{"compound": "Sr3PBr3", "space_group": "Pm-3m", "method": "r²SCAN+SOC", "electron effective mass [m0]": 0.42}
{"compound": "MgZn3Ge4O12", "space_group": "C2", "method": "rMS-RPBEl", "electron effective mass [m0]": 0.30}
{"compound": "CsLuSSe", "space_group": "R3m", "method": "r²SCAN", "electron effective mass [m0]": 0.48}
{"compound": "Sc2GaAlN4", "space_group": "P4/mmm", "method": "LAK", "electron effective mass [m0]": 0.32}
{"compound": "PbBiF5", "space_group": "C2/c", "method": "TASK", "remark": "doubtful", "electron effective mass [m0]": 0.62}
{"compound": "tripotassium antimonide", "space_group": "P63/mmc", "method": "PBEsol", "electron effective mass [m0]": 0.11}
{"compound": "Bi2As2STe5", "space_group": "R3m", "method": "LDA", "electron effective mass [m0]": 0.11}
{"compound": "Ba2LaO3F", "space_group": "P4/nmm", "method": "PBEsol", "electron effective mass [m0]": 0.76}